Formula & Symmetry & Functional & Remark & Result \\
\hline
cubic SrZrO3(100) deposited on ZnFe2O4(100) & - & r2SCAN+rVV10 & - & ideal work of separation (W_sep) 2.29 J m⁻²; shortest distance across the interface 1.76 Å; interface dipole -0.864 eV \\
BaMg2Sb2(0001) deposited on BaZrO3(110) & - & r2SCAN+rVV10 & - & ideal work of separation (W_sep) 1.02 J m⁻²; shortest distance across the interface 1.93 Å; interface dipole 0.787 eV \\
CdBaAsF & #129 & r2SCAN+rVV10 & - & mh* along the heaviest direction 45.83 m_0; splitting between the top two valence bands at the VBM 0.00 eV; smallest separation ΔE_min to the next band for near-edge hole states 0.00 eV; splitting between the spin-up and spin-down valence band maxima 0.00 eV \\
SnF4(001) deposited on PbS(110), lattice match 2 & - & r2SCAN+rVV10 & - & ideal work of separation (W_sep) 0.432 J m⁻²; shortest distance across the interface 2.74 Å; interface dipole 2.40 eV \\
NiO(100)/AlAs(100) stack & - & r2SCAN+rVV10 with HSE06 band edges & - & valence band offset of NiO with respect to AlAs -1.59 eV; conduction band offset of NiO with respect to AlAs 1.06 eV \\
MoSe2(0001) deposited on InP(111)B, lattice match 2 & - & r2SCAN+rVV10 & - & ideal work of separation (W_sep) 0.362 J m⁻²; shortest distance across the interface 3.07 Å; interface dipole -0.416 eV \\
Au(111) deposited on MgH2(101) & - & r2SCAN+rVV10 & - & shortest distance across the interface 1.69 Å; interface dipole 1.44 eV \\
CuGePSe & #160 & r2SCAN meta-GGA & - & V/N 20.3 Å3/atom \\
Ti2GaC(0001) deposited on orthorhombic BiVO4(010) & - & r2SCAN+rVV10 & this method failed a lab check: work of separation & ideal work of separation (W_sep) 3.72 J m⁻² \\
InN(10-10)/AlInN2(100) [wurtzite (11-20)] stack & - & r2SCAN+rVV10 with HSE06 band edges & - & valence band offset of InN with respect to AlInN2 0.817 eV; conduction band offset of InN with respect to AlInN2 -1.01 eV \\
monoclinic HfO2(10-1) deposited on CaSb2O6(10-11) & - & r2SCAN+rVV10 & - & ideal work of separation (W_sep) 1.78 J m⁻²; shortest distance across the interface 1.93 Å; interface dipole 0.346 eV \\
Al2Cu4Y & #139 & r2SCAN meta-GGA & the crystal is unstable & energy liberated by reaction with solid Al 1.10 eV per Al atom \\
Fm-3m SrF2(111) on I4/mcm BaTe2(112), fit 2 & - & r2SCAN+rVV10 with HSE06 band edges & - & valence band offset of SrF2 with respect to BaTe2 -6.08 eV; conduction band offset of SrF2 with respect to BaTe2 1.91 eV \\
RbHoO2(10-14)/SrIn2O4(101) stack, lattice match 2 & - & r2SCAN+rVV10 with HSE06 band edges & 4f levels left out & valence band offset of RbHoO2 with respect to SrIn2O4 0.285 eV; conduction band offset of RbHoO2 with respect to SrIn2O4 1.86 eV \\
Mg/CdSe(10-10) stack & - & r2SCAN with HSE06 band edges & this method failed a lab check: a barrier's change between two contacts on one III–V crystal; this method failed a lab check: a barrier's change between two nitrides or other such compounds on Si or Ge & electron Schottky barrier -0.503 eV; hole Schottky barrier 1.92 eV \\
ZnSiN2(010) contacted by Ta(110), lattice match 2 & - & r2SCAN+rVV10 with HSE06 band edges & this method failed a lab check: a barrier's change between two metals on one substrate & electron Schottky barrier 1.85 eV; hole Schottky barrier 3.03 eV \\
Cu3NbSe4(110)/RbTbSe2(10-11) stack & - & r2SCAN+rVV10 with HSE06 band edges & 4f levels left out & valence band offset of Cu3NbSe4 with respect to RbTbSe2 0.118 eV; conduction band offset of Cu3NbSe4 with respect to RbTbSe2 -0.272 eV \\
tetragonal BaTiO3(100) contacted by ZrTe2(0001) & - & r2SCAN+rVV10 with HSE06 band edges & this method failed a lab check: a barrier's change between two metals on one substrate & electron Schottky barrier 2.63 eV; hole Schottky barrier 0.651 eV \\
InS(010) contacted by Ag(110) & - & r2SCAN+rVV10 with HSE06 band edges & this method failed a lab check: a barrier's change between two metals on one substrate & electron Schottky barrier 0.906 eV; hole Schottky barrier 0.982 eV \\
P3121 Se(10-10) on P4mm BaTiO3(110) & - & r2SCAN+rVV10 & - & ideal work of separation (W_sep) 0.325 J m⁻²; shortest distance across the interface 2.57 Å; interface dipole -0.0343 eV \\
monolayer MoSeTe stacked on monolayer Bi2Te2S & - & r2SCAN+rVV10 & unreliable, as it has next to no gap & Eb 15.6 meV Å⁻²; van der Waals gap 3.77 Å; interface dipole -0.0696 eV \\
SrGeS3 & #14 & HSE06 hybrid DFT & - & minimum vertical separation between the two lowest conduction bands near the CBM (HSE06, up to 5 eV) 0.06 eV \\
Pm(0001) deposited on Cu(111), lattice match 2 & - & r2SCAN+rVV10 & - & ideal work of separation (W_sep) 2.90 J m⁻²; shortest distance across the interface 2.72 Å; contact potential difference Φ(Pm) − Φ(Cu) -1.54 eV \\
Ge0.875Si0.125/Ge0.40625Si0.59375 heterojunction (substrate: Ge(001)) & - & HSE06 + SOC & - & conduction band offset of Ge0.40625Si0.59375 with respect to Ge0.875Si0.125 -0.449 eV; valence band offset of Ge0.875Si0.125 with respect to Ge0.40625Si0.59375 0.251 eV; calculated Eg(Si0.125Ge0.875) 0.811 eV; calculated Eg(Si0.59375Ge0.40625) 0.614 eV \\